Calculated properties

[DFT (r2SCAN)] CrPd12Sn3 (P4/mmm, tetragonal) (remark: doubtful: it includes the strain energy of another functional's geometry): energy of formation = -0.39 eV per atom
[DFT-PBEsol] AlRu3Ti4 (Pmmm, orthorhombic): energy of formation = -0.63 eV per atom
[hybrid DFT (HSE06)] wurtsalt N2ZnZr (P3m1, trigonal): energy of formation = -1.02 eV per atom
[DFT-PBEsol] Cu2SeSnTe2 (Cmc2_1, orthorhombic): energy of formation = -0.13 eV per atom